LAK on r²SCAN geometries gives a Zn atom (bonded to 5 O; 3.44 Å from the defect) at an O vacancy holding one H (charge +1; as H on metal; the missing O was bonded to 2 In and 1 Ga; nearest metals Ga at 1.9 Å, In at 2.0 Å, In at 2.4 Å, Ga at 3.3 Å and Zn at 3.4 Å) in amorphous InGaZnO4 generated with a cooling rate of 3 K/ps (remark: such values missed their lab check; a learned potential made the glass) a ⁶⁷Zn NMR quadrupolar coupling parameter C_Q of -21.6 MHz.